First-principles data

Q: What does hybrid DFT (HSE06) give for interstitial F in c-BAs (in the energetically most favorable arrangement on its migration route) (remark: a rival form or path lies close; not checked against measurements)?
A: The Ω_rel for q = -1 with E_F at the valence-band maximum is 10.3 Å³ and the relaxation volume for q = -1, E_F at the CBM is 11.4 Å³.

Q: What does DFT (r2SCAN) give for a Ga atom (bonded to 4 O; to 5 O without the defect; 2.68 Å from the defect) at an O vacancy holding one H (charge +1; as H on metal; the missing O was bonded to 3 Ga; nearest metals Ga at 1.7 Å, Ga at 2.7 Å, Zn at 3.2 Å, Ga at 3.3 Å and Zn at 3.5 Å) in a-InGaZnO (In:Ga:Zn = 1:2:1) (remark: such values missed their lab check; a learned potential made the glass)?
A: The ⁷¹Ga NMR quadrupolar coupling parameter C_Q is -14.5 MHz and the electric field gradient asymmetry parameter is 0.52.

Q: What does PBE0-D3(BJ)//ωB97X-D3(BJ) give for gaseous Pt(acac) (name: (acetylacetonato)platinum) (remark: not checked against measurements)?
A: The vertical ionization energy is 7.36 eV, the first adiabatic ionization energy is 6.93 eV, the EA_v is 0.90 eV, the adiabatic electron affinity is 1.15 eV and the vertical detachment energy of the anion is 1.57 eV.

Q: What does ωB97M-V/C-PCM//B3LYP-D4 give for attack by OH⁻(aq) on the SiON model cluster Si(NHSiH₃)₂(OH)-OSiH₃ with rupture of the Si–O bond (associative pathway, 3 additional explicit waters, etchant concentration 1 mol/L) (remark: this method missed its lab check)?
A: The Gibbs free energy of association of the separated reactants into the reactant complex at 25 °C is -1.8 kJ mol⁻¹, the first transition-state free energy referenced to the reactants at infinite separation (silicon–oxygen bond formation, 25 °C) is 34.2 kJ mol⁻¹, the free energy ΔG of the reaction intermediate referenced to infinitely separated reactants (adduct, 25 °C) is 1.0 kJ mol⁻¹, the G(TS2) − G(separated reactants) for the Si–O bond-breaking step at 25 °C is 31.1 kJ mol⁻¹ and the G(product complex) − G(separated reactants) at 25 °C is -9.9 kJ mol⁻¹.

Task: estimate the CCSD(T)//PBE0-D3(BJ) result for the gas-phase reaction HfCl3I → HfCl3 + I (remark: not checked against measurements).
Answer: ΔH_diss(298 K) of the bond 355.6 kJ mol⁻¹

Task: estimate the HSE06 on r2SCAN+rVV10 geometries result for wurtzite GaN with Mg on 12.5% of the cation sites and compensating vacancies on 4.17% of the N sites (stress-free, one quasi-random Ga42Mg6N46 cell, uniform polarization reversal through the layered hexagonal structure).
Answer: calculated E_gap (at the transition state) 0.90 eV

Q: What does hybrid DFT (HSE06) give for interstitial Cu in m-HfO₂ (N↑ − N↓ equivalent to 1 μB at q = 0 and 0 μB at q = -1) (remark: one charge is never the lowest (negative U); such values missed their lab check)?
A: The Franck–Condon energy E_FC in final charge state 0, from the ground-state geometry of initial charge state -1 is 1.00 eV, the S (q = 0, from the q = -1 geometry) is 28, the ħΩ (charge 0, 0/-1 configuration coordinate) is 29 meV, the Franck–Condon energy E_FC in final charge state -1, from the ground-state geometry of initial charge state 0 is 0.94 eV, the S (q = -1, from the q = 0 geometry) is 25 and the ħΩ (charge -1, 0/-1 configuration coordinate) is 31 meV.

Task: estimate the DFT (r2SCAN) result for Ni at the Cu(111)/Ru(0001) coincidence interface (1 solute per 0.72 nm², 13:12 surface unit cell match, twist angle 16.1°, Ru strain -2.7% and -2.7%) (remark: not checked against measurements; an idealized interface, with no sites tried inside the Ru; the conductor would break within itself first).
Answer: solute segregation energy from a bulk Cu substitutional site to the Ru fracture surface (negative = favourable) 0.82 eV

Task: estimate the DFT (r2SCAN) result for Fe_Ga at the ESF on the (0001) plane in GaN [P6₃mc] (q = 0).
Answer: Bader charge of Fe at the site nearest the fault plane 1.52 e, d_NN(Fe), site closest to fault plane 1.963 Å, Bader charge on Fe in the bulk-like region far from the fault 1.54 e, shortest bond length of Fe in the bulk-like region away from the fault 1.967 Å and ΔV_rel at a site remote from the fault plane 0.9 Å³

Task: estimate the ωB97M-V//PBE0-D3(BJ) result for gaseous Co(guan)3 (guan: N,N'-diisopropyl-2-dimethylamidoguanidinato).
Answer: multiplicity of the most stable spin state 1

Q: What does optB88-vdW//rev-vdW-DF2 give for HCO on the (111) surface of rhodium precovered with 6.0 chlorine atoms per nm² (slab area 1.01 × 10⁻¹⁴ cm² per cell) (remark: the same calculation in rev-vdW-DF2 missed its lab check on clean surfaces; an adsorbed state may be short-lived)?
A: The change in adsorbate binding energy from the clean surface (positive = weakened, negative = strengthened) is 0.26 eV.

Q: What does transition-state theory on HSE06-D3(BJ)//r2SCAN+rVV10 give for HfI4 adsorbed on beta-Si₃N₄ (0001) with 6.0 OH and 6.0 NH groups per nm² (1.50 nm² supercell, gas pressure 10 Pa) (remark: not checked against measurements; includes a surface proton's move; the slab has a lower form)?
A: The log10 of the equilibrium fractional coverage by the intact molecule at 250 °C, ignoring reactions is 0.0.

Q: What does RPBE//rev-vdW-DF2 give for the reaction Ru(tmm)* → Ru* + tmm* on Ru(0001) (tmm: trimethylenemethane)?
A: The activation energy (E_a) relative to the adsorbed reactant state is 0.38 eV.

Task: estimate the scalar-relativistic MP2 result for an isolated pair of neutral Co and Zn atoms (lowest electronic state found, relative to the separate atoms) (remark: not checked against measurements).
Answer: pair potential V(r) at r = 1.2 Å 33.87 eV, pair potential V(r) at r = 1.4 Å 14.57 eV, pair potential V(r) at r = 1.5 Å 9.178 eV, pair potential V(r) at r = 1.6 Å 5.672 eV, pair potential V(r) at r = 1.8 Å 1.886 eV and pair potential V(r) at r = 2 Å 0.334 eV

Q: What does DFT (LDA) give for AbA-BcB-AbA-stacked 3-layer WS₂ (stacking read from the bottom up, capitals denote anions, doped in a symmetric double-gate geometry, carrier temperature 300 K, ions clamped, steps taken as upper minus lower vacuum after extrapolating each to halfway between the outermost atomic planes) (remark: the same calculation in r2SCAN+rVV10 missed its lab check)?
A: The potential jump when doped with 3×10¹³ e⁻/cm² is 0.0 mV.

Q: What does rev-vdW-DF2 give for cyclo[CH2CH2CH2CH2CH2CH2] adsorbed on Si-terminated TiSi(210) (axes b < c < a) (remark: this method missed its lab check on binding energies)?
A: The harmonic free energy of adsorption at 10 Pa and 200 °C is 0.55 eV, the harmonic free energy of adsorption at 10 Pa and 300 °C is 0.78 eV and the harmonic free energy of adsorption at 10 Pa and 400 °C is 1.00 eV.